Calculated properties

Q: What does PBEsol give for a Pt_i^{×} center in Pt3In4 (R-3m) (28-atom host supercell)?
A: The density of states within about 0.4 eV of the Fermi energy is 0.414 states/eV per atom.

Q: What does r2SCAN give for a Se_Br center (5-fold site) in K2NiBr5 (I4mm) (1-in-20 replacement)?
A: The net μ_spin per cell is 3 μ_B and the maximum site-projected spin moment is 0.966 μ_B.